Computed values

* gaseous AlMe2F, name: fluorodimethylaluminium: G0W0@ωB97X-D3(BJ)//ωB97X-D3(BJ) (remark: not checked against measurements) binding energy of occupied level 2 (counted from the highest, with levels of like energy grouped) 12.5 eV, binding energy of occupied level 3 (counted from the highest, with levels of like energy grouped) 14.0 eV, binding energy of occupied level 4 (counted from the highest, with levels of like energy grouped) 14.2 eV, binding energy of occupied level 5 (counted from the highest, with levels of like energy grouped) 14.2 eV, binding energy of occupied level 6 (counted from the highest, with levels of like energy grouped) 14.6 eV, binding energy of occupied level 7 (counted from the highest, with levels of like energy grouped) 14.7 eV
* gaseous GaCl3(NMe3), name: trichloro(trimethylamine)gallium: G0W0@ωB97X-D3(BJ)//ωB97X-D3(BJ) (remark: not checked against measurements) binding energy of occupied level 2 (counted from the highest, with levels of like energy grouped) 11.2 eV, binding energy of occupied level 3 (counted from the highest, with levels of like energy grouped) 11.3 eV, binding energy of occupied level 4 (counted from the highest, with levels of like energy grouped) 11.5 eV, binding energy of occupied level 5 (counted from the highest, with levels of like energy grouped) 12.3 eV, binding energy of occupied level 6 (counted from the highest, with levels of like energy grouped) 12.7 eV, binding energy of occupied level 7 (counted from the highest, with levels of like energy grouped) 14.4 eV
* gaseous SbCl2Br, name: bromodichloroantimony: G0W0@ωB97X-D3(BJ)//ωB97X-D3(BJ) (remark: not checked against measurements) binding energy of occupied level 2 (counted from the highest, with levels of like energy grouped) 11.1 eV, binding energy of occupied level 3 (counted from the highest, with levels of like energy grouped) 11.8 eV, binding energy of occupied level 4 (counted from the highest, with levels of like energy grouped) 12.2 eV, binding energy of occupied level 5 (counted from the highest, with levels of like energy grouped) 13.1 eV, binding energy of occupied level 6 (counted from the highest, with levels of like energy grouped) 13.7 eV, binding energy of occupied level 7 (counted from the highest, with levels of like energy grouped) 14.0 eV
* gaseous GaCl3(py), name: trichloro(pyridine)gallium: G0W0@ωB97X-D3(BJ)//ωB97X-D3(BJ) (remark: not checked against measurements) binding energy of occupied level 2 (counted from the highest, with levels of like energy grouped) 11.1 eV, binding energy of occupied level 3 (counted from the highest, with levels of like energy grouped) 11.3 eV, binding energy of occupied level 4 (counted from the highest, with levels of like energy grouped) 11.4 eV, binding energy of occupied level 5 (counted from the highest, with levels of like energy grouped) 12.0 eV, binding energy of occupied level 6 (counted from the highest, with levels of like energy grouped) 12.6 eV, binding energy of occupied level 7 (counted from the highest, with levels of like energy grouped) 12.8 eV
* gaseous GaCl3(SMe2), name: trichloro(dimethyl sulfide)gallium: G0W0@ωB97X-D3(BJ)//ωB97X-D3(BJ) (remark: not checked against measurements) binding energy of occupied level 2 (counted from the highest, with levels of like energy grouped) 11.1 eV, binding energy of occupied level 3 (counted from the highest, with levels of like energy grouped) 11.4 eV, binding energy of occupied level 4 (counted from the highest, with levels of like energy grouped) 11.6 eV, binding energy of occupied level 5 (counted from the highest, with levels of like energy grouped) 12.0 eV, binding energy of occupied level 6 (counted from the highest, with levels of like energy grouped) 12.8 eV, binding energy of occupied level 7 (counted from the highest, with levels of like energy grouped) 13.4 eV
* gaseous GaMe3(OMe2), name: (dimethyl ether)trimethylgallium: G0W0@ωB97X-D3(BJ)//ωB97X-D3(BJ) (remark: not checked against measurements) binding energy of occupied level 2 (counted from the highest, with levels of like energy grouped) 11.3 eV, binding energy of occupied level 3 (counted from the highest, with levels of like energy grouped) 12.4 eV, binding energy of occupied level 4 (counted from the highest, with levels of like energy grouped) 13.0 eV, binding energy of occupied level 5 (counted from the highest, with levels of like energy grouped) 13.4 eV, binding energy of occupied level 6 (counted from the highest, with levels of like energy grouped) 13.9 eV, binding energy of occupied level 7 (counted from the highest, with levels of like energy grouped) 14.5 eV
* gaseous CdF2, name: cadmium difluoride: G0W0@ωB97X-D3(BJ)//ωB97X-D3(BJ) (remark: not checked against measurements) binding energy of occupied level 2 (counted from the highest, with levels of like energy grouped) 13.9 eV, binding energy of occupied level 3 (counted from the highest, with levels of like energy grouped) 19.9 eV, binding energy of occupied level 4 (counted from the highest, with levels of like energy grouped) 34.6 eV
* gaseous CdMe2, name: dimethylcadmium: G0W0@ωB97X-D3(BJ)//ωB97X-D3(BJ) (remark: not checked against measurements) binding energy of occupied level 2 (counted from the highest, with levels of like energy grouped) 10.7 eV, binding energy of occupied level 3 (counted from the highest, with levels of like energy grouped) 13.3 eV, binding energy of occupied level 4 (counted from the highest, with levels of like energy grouped) 13.6 eV, binding energy of occupied level 5 (counted from the highest, with levels of like energy grouped) 17.4 eV, binding energy of occupied level 6 (counted from the highest, with levels of like energy grouped) 17.6 eV, binding energy of occupied level 7 (counted from the highest, with levels of like energy grouped) 21.6 eV
* gaseous ZnEt2(PMe3), name: diethyl(trimethylphosphine)zinc: G0W0@ωB97X-D3(BJ)//ωB97X-D3(BJ) (remark: not checked against measurements) binding energy of occupied level 2 (counted from the highest, with levels of like energy grouped) 8.3 eV, binding energy of occupied level 3 (counted from the highest, with levels of like energy grouped) 10.8 eV, binding energy of occupied level 4 (counted from the highest, with levels of like energy grouped) 11.5 eV, binding energy of occupied level 5 (counted from the highest, with levels of like energy grouped) 11.9 eV, binding energy of occupied level 6 (counted from the highest, with levels of like energy grouped) 12.3 eV, binding energy of occupied level 7 (counted from the highest, with levels of like energy grouped) 13.7 eV